Computed values

PBEsol run on AgAl4 (R-3m), -2% uniaxial strain along [11-20] (remark: without LO-TO splitting) finished: highest zone-center phonon frequency = 325 cm⁻¹
PET-MAD-S 1.6+D3(BJ) (machine-learned potential) run on Al₄S₅Se (Cm, No. 8) finished: bulk modulus = 47 GPa